compound	case	method	remark	specific resistance [fΩ m²]	mean electron reflection probability [%]	Landauer conductance per area [×10¹⁵ S/m²]
fcc Cu(111) / 1 atomic plane of bcc W(110) / fcc Cu(111) junction	bottom-up layer order, 9:7:9 surface meshes in the common cell, largest strain 1.7%, in-plane misorientation of close-packed rows 7° between layers 1 and 2 and 7° between layers 2 and 3, crystal axes of the two leads aligned	r2SCAN + Landauer transport	this method missed its lab check on sharp joins of pure metals; an idealized interface	0.764	46.0	0.6018